HfS$_4$Si (I4$_1$/amd, no. 141) by PBEsol => average electron effective mass 0.33 m_0
Ca$_4$SnTe$_5$ (I4/mmm, no. 139) by PBEsol => average electron effective mass 0.13 m_0
Li2Al2SeS3 (C2) by optB88-vdW+U => average electron effective mass 0.43 m_0
Ag$_2$GeHgSSe$_2$Te (P1, no. 1) by mBJ => average electron effective mass 0.14 m_0
Au$_4$NaP$_2$Rb (I$\bar{4}$, no. 82) by PBEsol (remark: doubtful) => average electron effective mass 0.10 m_0
AgFrHgS$_2$ (I$\bar{4}$m2, no. 119) by PBEsol+SOC (remark: doubtful: the gap is so narrow that the bands may be inverted) => average electron effective mass 0.09 m_0
Ag$_2$S$_2$SeSiTeZn (P1, no. 1) by PBEsol => average electron effective mass 0.13 m_0
CaCAs2 (R-3m) by LDA (remark: doubtful) => average electron effective mass 0.17 m_0
AlInO$_6$SnSr (R3, no. 146) by r2SCAN => average electron effective mass 0.28 m_0
SSe$_2$TeW$_2$ (Cm, no. 8) by vdW-DF2 => average electron effective mass 0.61 m_0
rhombohedral InLuKCsCl6 (R3) by r2SCAN => average electron effective mass 0.96 m_0
K$_2$Li$_2$SSe (P4mm, no. 99) by PBEsol => average electron effective mass 0.30 m_0
Li$_4$Rb$_4$Se$_3$Te (I4mm, no. 107) by WC => average electron effective mass 0.25 m_0
Ca$_2$LiNTe (P4/mmm, no. 123) by HLE17 => average electron effective mass 0.45 m_0
AlInS$_2$ (Ima2, no. 46) by PBEsol => average electron effective mass 0.31 m_0
Ge$_3$MgO$_4$ (I4mm, no. 107) by optB88-vdW => average electron effective mass 0.80 m_0
Cs3RbPd2Te2Se2 (P1) by PBEsol (remark: doubtful) => average electron effective mass 0.67 m_0
HfS$_4$Sr$_2$ (I4/mmm, no. 139) by r2SCAN (remark: doubtful) => average electron effective mass 0.27 m_0
Sr3GeO (Imma) by r2SCAN => average electron effective mass 0.14 m_0
KLaS$_2$ (P6$_3$/mmc, no. 194) by r²SCAN+D3(BJ)-ATM => average electron effective mass 0.73 m_0
NaHgSbSe4 (I-4) by HSE06 => average electron effective mass 0.34 m_0
Al$_3$Ca$_3$O$_{14}$Si$_2$Ta (P321, no. 150) by PBEsol => average electron effective mass 1.55 m_0
ClHI$_2$Rb$_4$ (Cmmm, no. 65) by PBEsol => average electron effective mass 0.88 m_0
Cs2HgPbS4 (C2) by PBEsol => average electron effective mass 0.46 m_0